Compound  Case  Method  Result
product-side complex on the gas-phase ligand-exchange pathway from BCl3 + AlH3 to BHCl2 + AlH2Cl  spin singlet  ωB97X-D3(BJ)  entropy at 298 K and 1 bar relative to the separated reactants -128.9 J/(mol K); B-Al distance (additional bond between the two reactants) 2.43 Å; B-Al Mayer bond order (additional bond between the two reactants) 0.20; B-H distance (additional bond between the two reactants) 1.27 Å; B-H Mayer bond order (additional bond between the two reactants) 0.59; Cl-Al distance (additional bond between the two reactants) 2.20 Å
product complex of the gas-phase reaction Si(CH3)2(N(CH3)2)2 + Si(NH2)(OSiH3)3 → Si(CH3)2(N(CH3)2)(NHSi(OSiH3)3) + HN(CH3)2  singlet; second reactant: a molecular model of an amino group on oxide; surface modeled: silicon oxynitride  ωB97X-D3(BJ)  entropy at 298 K and 1 bar relative to the separated reactants -213.3 J/(mol K); total Hirshfeld charge on the first reactant's atoms 0.18 e
reactant complex of the gas-phase reaction Ru(C2H5)Cp(CO) + Si(OH)2(OSiH3)2 → RuH(OSi(OH)(OSiH3)2)(C2H5)Cp(CO)  singlet; second reactant: a molecular model of a geminal silanol; surface modeled: silica  ωB97X-D3(BJ)  entropy at 298 K and 1 bar relative to the separated reactants -201.4 J/(mol K); total Hirshfeld charge on the first reactant's atoms 0.14 e
exit-channel complex of the protolysis GaF3(g) + HCl(g) → GaClF2(g) + HF(g)  spin singlet  ωB97X-D3(BJ)  entropy at 298 K and 1 bar relative to the separated reactants -112.0 J/(mol K); total Hirshfeld charge on the first reactant's atoms -0.06 e